Simulation summary

## GaLaN (210) [P4/nmm, no. 129]
DFT (LDA) results
remark: perhaps lowered by a distortion
surface energy: 0.89 J/m2

## Li3Cu(SO4)2·2H2O [P1, no. 1]
hybrid DFT (HSE06) results
calculated E_gap: 4.33 eV

## NaRuO3 [Pnma]
DFT (r2SCAN) results
E_f: -1.38 eV atom⁻¹

## Sr3Mg5Se8 [R-3m]
r2SCAN+rVV10 results
net magnetic moment μ: 0.00 Bohr magnetons per atom

## Y3SrSi4 [Pmmn, no. 59]
DFT (r2SCAN) results
V/N: 23.1 A^3/atom

## Ruddlesden-Popper Zr2Ba3S7 [P42/mnm, no. 136]
r2SCAN+rVV10 results
net magnetic moment μ: 0.00 Bohr magnetons per atom

## Cs2S2 [Pbam]
r2SCAN+rVV10 results
weighted surface energy of the Wulff shape: 0.29 J/m2
proportion of the equilibrium particle surface occupied by the dominant facet type: 38 %
equilibrium morphology flatness: 1.09
elongation of the Wulff shape: 1.11
equilibrium crystal shape (ECS) sphericity Ψ: 0.92
E_f of a 5 nm nanoparticle: -1.080 eV atom⁻¹

## PdCd15Te15 [Pmn21, no. 31]
hybrid DFT (HSE06) results
calculated E_g^SOC: 0.82 eV

## SnLa2RaOS [P4/nmm, no. 129]
r2SCAN+rVV10 results
bulk modulus B: 58 GPa

## PbSi2O6 [P-31m, no. 162]
PBE0 results
E_f: -2.13 eV atom⁻¹

## Nb6I13F (001) [C2221, no. 20]
r2SCAN+rVV10 results
surface energy: 0.22 J/m2

## Co5Ge [P4/mmm], (113) surface
DFT (r2SCAN) results
work function φ: 4.86 eV